Calculated properties

Task: estimate the r2SCAN result for neutral Al_In (site 3 of 4) in AlIn4AsP4 (Cm) (30 atoms per supercell).
Answer: mean outward shift of the defect site's first shell of neighbours -0.144 Å and largest shift of a host atom 0.170 Å

Task: estimate the PBE result for cubic dititanium carbide.
Answer: density of states within about 0.4 eV of the Fermi level 0.549 states/eV per atom